According to rev-vdW-DF2, Hf$_{2}$S$_{3}$TaTe$_{3}$ [Cm] has a density of electronic states g(E) within roughly 0.2 eV on either side of the Fermi level of 0.455 states/eV per atom.

At the SCAN level, Pd shows a density of electronic states g(E) within roughly 0.2 eV on either side of the Fermi level of 2.037 states/eV per atom and an average v$_{F}$ of 2.944 10⁵ m/s.

At the r2SCAN+rVV10 level, LuNbO$_{2}$Se$_{2}$ [P-4m2] (at 8 GPa) shows a density of electronic states g(E) within roughly 0.2 eV on either side of the Fermi level of 0.227 states/eV per atom.

According to PBE, MoS$_{4}$Ti [Cmmm] (in the MoZrS$_{4}$ lattice) has a density of electronic states g(E) within roughly 0.2 eV on either side of the Fermi level of 0.839 states/eV per atom.

At the PBEsol level, AgCu$_{2}$Ni [P2] ((001) plane strained biaxially by +4.5%, remaining dimensions unchanged) shows a density of electronic states g(E) within roughly 0.2 eV on either side of the Fermi level of 0.575 states/eV per atom, a strain energy per atom of 51.91 meV atom⁻¹ and an average in-plane normal stress (+ tensile, − compressive) of 12.98 GPa.

According to PBE, AlN$_{2}$P [Pmma] has a density of electronic states g(E) within roughly 0.2 eV on either side of the Fermi level of 0.256 states/eV per atom.

According to LAK, AgCoV [Imm2] (-1.5% (001) biaxial strain) (remark: doubtful) has a density of electronic states g(E) within roughly 0.2 eV on either side of the Fermi level of 1.050 states/eV per atom and an average v$_{F}$ of 1.770 10⁵ m/s.

According to PBEsol, NbO$_{6}$Sr$_{2}$Ti [P4/mmm] (+1.6% (100) biaxial strain) has a density of electronic states g(E) within roughly 0.2 eV on either side of the Fermi level of 0.206 states/eV per atom.